First-principles data

TiTaNbC$_3$ (P3m1), neutral Ti vacancy, calculated in a cell of 24 atoms | optB86b-vdW | DOS near E$_F$ (about ±0.4 eV) 0.276 states/eV per atom
In3GaSe3S (P3m1), neutral In vacancy (next to 1 In and 3 Se), 32-atom cell, from the pure elements | DFT (r2SCAN) (remark: doubtful: it includes the strain energy of another functional's geometry) | defect formation enthalpy ΔH$_f$ 3.08 eV
Sr$_2$ZrSnO$_6$ (C2/m) | DFT-PBEsol | atomic volume 13.5 Å3/atom
CuInO2 (R3m), (11-20) surface, 5.2 Å film | DFT-PBE | electron affinity 4.52 eV
BiSb$_3$Te$_6$ (Pm), sheet, 2 monolayers | PBE+D3(BJ) | average nearest-neighbor distance ⟨d$_{NN}$⟩ 3.025 Å | height difference Δz between the highest and lowest atoms 17.52 Å | average interlayer spacing 10.07 Å
CsMn$_2$P$_2$ (101) (I4/mmm), d$_{slab}$ = 7.3 Å | DFT-PBEsol | average nearest-neighbor distance ⟨d$_{NN}$⟩ 2.478 Å | film thickness measured between the outermost atomic centers 6.005 Å | shortest interatomic distance 2.192 Å
Hg$_3$SeTe$_2$ (I$\bar{4}$m2), I atom occupying a Se lattice site, substitution level 1/5 | DFT (r2SCAN) (remark: doubtful) | ΔE$_{sub}$ -0.06 eV
3C-carborundum (110), 7.7 Å layer with hydrogen surface passivation | HSE06@PBE | ionization potential (IP) 5.71 eV
orthorhombic MgSiN2 (Pna21), (010) surface, 12.9 Å film | PET-OMat-S (machine-learned potential) | E$_{surf}$ 1.95 J/m2
NaSnBi$_2$ (P4/mmm) | MACE-MPA-0 (machine-learned potential) | atomic volume 29.5 Å3/atom
TaNbS4 (P-3m1) | PBE+D3(BJ) | ΔE$_f$ -1.15 eV per atom
hcp metallic rhodium (10$\bar{1}$1), d$_{slab}$ = 6.2 Å | PET-OMat-S (machine-learned potential) | E$_{surf}$ 2.12 J/m2